Calculated properties

Crystal; Space group; Functional; Result
CuAuSe4 (copper gold selenide); P2_1/m, #11; r²SCAN; "hole mass (along b) 0.36 m_e; hole mass (at 25° from a) 0.51 m_e; hole mass (at 25° from the normal to the ab plane) 1.8 m_e"
NiCo2O6; Cmce; r²SCAN+U+rVV10; "hole mass (along c) 1.3 m_e; hole mass (along b) 1.4 m_e; hole mass (along a) 5.2 m_e"
C4H8CdF4MoN2O4; P3_221, #154; r²SCAN+rVV10; "hole mass (in the ab plane) 2.4 m_e; hole mass (along c) 9.2 m_e"
Li2SiSeS2; Cmc21; r²SCAN; "hole mass (along c) 1.4 m_e; hole mass (along b) 2.9 m_e; hole mass (along a) 2.9 m_e"